Simulation summary

compound & space group & theory & G-modulus [GPa] & modulus of elasticity [GPa] & ν & mass per unit volume [g/cc] & inverse volume compressibility [GPa] & Ranganathan–Ostoja-Starzewski anisotropy index & measured \\
\hline
YPd$_7$As$_2$ & I4/mmm & DFT-r2SCAN & 38.9 & 107 & 0.38 & 9.64 & 144 & 0.23 & - \\
ZnAl$_2$Se$_4$ & P-42m & DFT-r2SCAN & 29.3 & 73.7 & 0.26 & 4.31 & 50.1 & 1.0 & ZnAl2Se4 (chalcopyrite type, I-4): density 4.37 g/cm³; ZnAl2Se4 (defect chalcopyrite, I-4): bulk modulus 43.7 GPa (second-order Birch-Murnaghan fit, high-pressure X-ray diffraction) \\
BaAg$_2$GeTe$_4$ & I222 & r2SCAN+rVV10 & 12.5 & 32.9 & 0.32 & 6.08 & 27.0 & 1.0 & - \\
Sr$_2$Ga$_7$Ge & P-4m2 & DFT-r2SCAN & 26.6 & 69.3 & 0.30 & 5.76 & 58.2 & 2.7 & - \\
YRh$_2$P$_2$ & P4/nmm & DFT-r2SCAN & 61.6 & 165 & 0.34 & 7.45 & 175 & 0.15 & - \\
C30H22 & P-1 & r2SCAN+rVV10 & 4.1 & 10.9 & 0.33 & 1.32 & 10.2 & 2.0 & - \\
beta-AuCd & - & DFT-r2SCAN & 14.7 & 42.2 & 0.43 & 13.6 & 107 & 46 & AuCd (trigonal, P31m): density 14.02 g/cm³ (298 K, X-ray density, X-ray diffraction) \\
Cu$_2$NiSnS$_4$ & P1 & DFT-r2SCAN & 27.3 & 73.1 & 0.34 & 4.68 & 75.7 & 1.2 & - \\